Simulation summary

Calculations on a neutral titanium antisite on the vanadium site (6-fold site) in TiV3O8 in No. 8 (supercell size: 36 atoms) with DFT-PBE yield an average outward movement of the atoms coordinating the defect site of 0.016 angstrom and a largest host-atom relaxation distance of 0.077 angstrom. Calculations on a neutral platinum antisite on the magnesium site in MgPtO2 in No. 166 (supercell size: 28 atoms) with DFT-PBE yield an average outward movement of the atoms coordinating the defect site of -0.034 angstrom and a largest host-atom relaxation distance of 0.048 angstrom. With DFT-PBE, we obtain for a neutral arsenic antisite on the phosphorus site (site 2 of 2) in Al4P2AsSb in No. 1 (supercell size: 32 atoms) an average outward movement of the atoms coordinating the defect site of 0.069 angstrom and a largest host-atom relaxation distance of 0.075 angstrom. Calculations on a neutral aluminum vacancy (10-fold site) in La3Al11 in No. 12 (supercell size: 28 atoms) with DFT-r2SCAN yield an average outward movement of the atoms coordinating the defect site of -0.046 angstrom and a largest host-atom relaxation distance of 0.150 angstrom.